Simulation summary

compound  space group  method  result
tetragonal AgCuNSr₂  P4/mmm, No. 123  r2SCAN  shortest Cu–N distance 1.88 Å; shortest Sr–N distance 2.69 Å; shortest Sr–Ag distance 3.28 Å
monoclinic CuNaPbS₂  P2/c, No. 13  r2SCAN  shortest Cu–S distance 2.12 Å; shortest Pb–S distance 2.80 Å; shortest Na–S distance 2.84 Å
Sn3Ge  P-4m2  r2SCAN  shortest Sn–Ge distance 2.69 Å; distance between nearest tin atoms 2.81 Å
monoclinic CCl₂EuN₂Sr  Cm, No. 8  r2SCAN  shortest C–N distance 1.23 Å; shortest Eu–N distance 2.58 Å; shortest Sr–N distance 2.60 Å; shortest Eu–Cl distance 2.99 Å
rhombohedral BBa₂GaPd₆  R3̄m, No. 166  r2SCAN  shortest Pd–B distance 2.14 Å; shortest Pd–Ga distance 2.61 Å; shortest Ba–Pd distance 3.17 Å
tetragonal CeIr₂Si₂  P4/nmm, No. 129  r2SCAN  shortest Ir–Si distance 2.40 Å; shortest Ce–Ir distance 3.15 Å
CaHf3TiSe8  R-3m  r2SCAN+rVV10  shortest Ti–Se distance 2.62 Å; shortest Hf–Se distance 2.67 Å; shortest Ca–Se distance 2.87 Å
monoclinic CdGaO₅Ta  C2/c, No. 15  r2SCAN  shortest Ga–O distance 1.82 Å; shortest Ta–O distance 1.96 Å; shortest Cd–O distance 2.24 Å
trigonal Br₆KLiU  P3̄1c, No. 163  r2SCAN+U  shortest Li–Br distance 2.78 Å; shortest U–Br distance 2.79 Å; shortest K–Br distance 3.29 Å
triclinic C₁₁H₂₀AuClN₄O  P1̄, No. 2  r2SCAN+rVV10  shortest H–O distance 0.99 Å; shortest H–C distance 1.08 Å; shortest N–C distance 1.35 Å; shortest Au–C distance 2.02 Å; shortest H–Cl distance 2.04 Å
trigonal Cl₈CuGa₂Rb  P3̄, No. 147  r2SCAN+rVV10  shortest Ga–Cl distance 2.19 Å; shortest Cu–Cl distance 2.51 Å; shortest Rb–Cl distance 3.56 Å
tetragonal FeRh₂Ta  P4/mmm, No. 123  r2SCAN  shortest Fe–Rh distance 2.69 Å; shortest Ta–Rh distance 2.69 Å
monoclinic Br₂I₂MnTl₂  C2/m, No. 12  r2SCAN+U+rVV10  shortest Mn–Br distance 2.61 Å; shortest Mn–I distance 2.98 Å; shortest Tl–Br distance 3.16 Å
monoclinic Ba₄IrSr  C2/c, No. 15  r2SCAN  shortest Ba–Ir distance 2.99 Å; shortest Ba–Sr distance 4.45 Å
Hf3NbPd2  P4/mmm  r2SCAN  shortest Hf–Pd distance 2.83 Å; shortest Hf–Nb distance 2.91 Å
trigonal Cl₂PY₂  P3̄m1, No. 164  r2SCAN+rVV10  shortest Y–P distance 2.74 Å; shortest Y–Cl distance 2.79 Å